glassy phosphosilicate network of composition Si$_{32}$P$_4$O$_{74}$ with 0.125 P atoms per Si, reaction P-O + CH3OH → P-OCH3 + H-O of one molecule with one P-O bond, at one 1.56 Å bond picked as typical, with the attacked P bonded to 4 O, and the leaving O to 1 P and 1 Si at an angle of 144° to the bond, in the product / r2SCAN+rVV10 (remark: the glass is a bond-switching model) / Bader charge on the attacked P atom 3.77 e / QTAIM charge of the leaving O atom -1.50 e / net atomic charge of the molecule's O from Bader analysis -1.37 e / q$_{Bader}$(transferred H) 0.68 e